Computed values

formula & space group & system & functional & ΔEf of the defect at midgap under optimal growth conditions for its formation [eV] & midgap interstitial formation energy E_form relative to the elemental phase [eV] \\
\hline
cubic Sc2O3 & Ia-3 & interstitial F & the study of a defect (r2SCAN, against HSE06's band edges) & 0.47 & -2.67 \\